Calculated properties

With RPBE, we obtain for the inverse perovskite Sc3InN (100) surface (remark: on the Sc2N side of (100), with the saddle 1.07 eV below the gas) a barrier to splitting gaseous N2 in RPBE of 0.00 eV.
Calculations on the orthorhombic Mn11Ge8 (001) surface (Pnma) with RPBE (remark: on (001), next to Ge and Mn) yield a barrier to splitting gaseous N2 in RPBE of 1.39 eV, a barrier to splitting adsorbed N2 in RPBE of 1.62 eV, a transition-state energy for splitting N2 in RPBE of 1.386 eV and an energy of N2's fragments side by side in RPBE of 0.92 eV.
With RPBE, we obtain for the fcc Cu (111) surface (remark: on (111)) a barrier to splitting gaseous N2 in RPBE of 4.66 eV, an energy of N2's fragments side by side in RPBE of 4.50 eV and a transition-state energy for splitting N2 in RPBE of 4.659 eV.
Calculations on the tetragonal Ta3Ge (110) surface (P42/n) with RPBE (remark: on (110), nearest to Ta) yield a barrier to splitting gaseous N2 in RPBE of 0.33 eV.
Calculations on the hexagonal WCo (10-10) surface (P63/mmc) with RPBE (remark: on (10−10), nearest to Co) yield a barrier to splitting gaseous N2 in RPBE of 0.07 eV.
With RPBE, we obtain for the orthorhombic Nb5Os (001) surface (Cmmm) (remark: on the Nb side of (001), nearest to Nb) a barrier to splitting gaseous N2 in RPBE of 0.04 eV.
With RPBE, we obtain for the (10-11) surface of Ca3Ag2Al7 (R-3m) (remark: on (10−11), next to Al and Ca) a barrier to splitting gaseous N2 in RPBE of 0.74 eV.
With RPBE, we obtain for the orthorhombic Mn11Sn8 (001) surface (Pnma) (remark: on (001), next to Mn) a barrier to splitting gaseous N2 in RPBE of 1.45 eV, a barrier to splitting adsorbed N2 in RPBE of 1.71 eV and a transition-state energy for splitting N2 in RPBE of 1.451 eV.
With RPBE, we obtain for the orthorhombic ZrMo3B2C2 (001) surface (Amm2) (remark: on the ZrC side of (001), nearest to C and Zr) a barrier to splitting gaseous N2 in RPBE of 2.34 eV, a barrier to splitting adsorbed N2 in RPBE of 2.54 eV and a transition-state energy for splitting N2 in RPBE of 2.34 eV.
With RPBE, we obtain for the (010) surface of Dy4Sb3Se (Cmmm) (remark: on the Dy2SbSe side of (010), next to Dy and Sb) a barrier to splitting gaseous N2 in RPBE of 2.69 eV and an energy of N2's fragments side by side in RPBE of 0.55 eV.
Calculations on the orthorhombic ThScGe4 (001) surface (Amm2) with RPBE (remark: on the Sc side of (001), next to Ge and Sc) yield a barrier to splitting gaseous N2 in RPBE of 1.43 eV, a barrier to splitting adsorbed N2 in RPBE of 1.79 eV, a transition-state energy for splitting N2 in RPBE of 1.427 eV and an energy of N2's fragments side by side in RPBE of -0.40 eV.
Calculations on the B2 ZrZn (100) surface with RPBE (remark: on the Zr side of (100), with the saddle 3.10 eV below the gas) yield a barrier to splitting gaseous N2 in RPBE of 0.00 eV.